Simulation summary

## amorphous InGaZnO4, 12 O atoms (those within 4 Å of the defect) at an O vacancy holding one H (charge +1; as H on metal; the missing O was bonded to 1 Ga and 2 Zn; nearest metals Zn at 1.9 Å, Zn at 2.1 Å, Ga at 2.1 Å, Zn at 2.8 Å and In at 3.3 Å)
r²SCAN results
remark: not checked against measurements; a learned potential made the glass; includes a lasting rearrangement of the glass; without the cell's charged background, about 0.2 eV higher per unit of positive charge
average initial-state O 1s core-level binding energy shift relative to the same atoms in the defect-free structure: -0.05 eV

## amorphous In-Ga-Zn oxide (In:Ga:Zn = 2:1:2), defect-free, quenched sample 2
LAK ΔSCF on r2SCAN geometries results
remark: such values missed their lab check; a learned potential made the glass
shift in the average binding-energy separation (O 1s minus In 3d) with respect to crystalline In$_2$O$_3$: -0.01 eV
Δ[E$_B$(O 1s) − E$_B$(Ga 2p)] (mean binding energies, relative to crystalline β-Ga$_2$O$_3$): -0.36 eV
shift in the average binding-energy separation (O 1s minus Zn 2p) with respect to crystalline ZnO: -0.43 eV

## loss of C$_2$H$_4$ from GeH$_2$(C$_2$H$_4$) to give GeH$_2$ in the gas phase
B2GP-PLYP-D3(BJ)//ωB97X-D3(BJ) results
remark: not checked against measurements
0 K bond dissociation energy: 0.78 eV

## aqueous-phase F⁻-induced Si–O cleavage of the borosilicate glass model Si(OH)$_3$–OB(OH)$_2$, 3 further explicit waters, etchant at 1 mol/L, associative path
DLPNO-CCSD(T)/CBS//B3LYP-D4 plus ωB97M-V/SMD solvation results
remark: this method missed its lab check; the change with temperature is unreliable
per-bond log10 TST rate (rate in s⁻¹) for 1 M etchant at T = 80 °C: 4.2